DFT results

Q: What does r2SCAN give for a neutral interstitial H atom in Ti6Co5 (space group Cmmm) (33 atoms per supercell) (remark: doubtful)?
A: The net spin moment of the cell is 8.407 μB and the largest spin moment on one atom is 1.225 μB.

Q: What does PBEsol+D3(BJ) give for a Te atom occupying a Sb lattice site in KBaSb (space group F-43m) (substituted fraction x = 1/8) (remark: doubtful)?
A: The net spin moment of the cell is 0.245 μB and the largest spin moment on one atom is 0.021 μB.

Task: estimate the TASK result for an O atom occupying a Cl lattice site in Hg3AsS4Cl (space group P63mc) (substituted fraction x = 1/4).
Answer: net spin moment of the cell 1 μB and largest spin moment on one atom 0.157 μB

Q: What does rev-vdW-DF2 give for an As atom occupying a S lattice site (site 2 of 3) in HfSn2S3Se3 (space group P3m1) (substituted fraction x = 1/12) (remark: doubtful)?
A: The net spin moment of the cell is 0.334 μB and the largest spin moment on one atom is 0.055 μB.

Q: What does r2SCAN give for neutral Tl on the Sn site in TlSnCl3 (space group R-3) (30 atoms per supercell)?
A: The net spin moment of the cell is 1 μB and the largest spin moment on one atom is 0.291 μB.

Task: estimate the PBEsol+SOC result for a W atom occupying an Al lattice site in 2H-AgAlO2 (substituted fraction x = 1/8) (remark: doubtful: the moment doesn't fit the electron count, so bands are partly filled on this k-mesh).
Answer: net spin moment of the cell 2.521 μB, largest spin moment on one atom 1.589 μB and largest orbital moment on one atom, in size 0.196 μB

Task: estimate the r2SCAN result for S substituting for F in BaRhF6 (space group R-3m) (1 in 18) (remark: doubtful).
Answer: net spin moment of the cell 3.993 μB

Q: What does MS0 give for a Hf atom occupying a Ca lattice site in powellite (CaMoO4) (substituted fraction x = 1/4) (remark: doubtful: the moment doesn't fit the electron count, so bands are partly filled on this k-mesh)?
A: The net spin moment of the cell is 0.988 μB and the largest spin moment on one atom is 0.723 μB.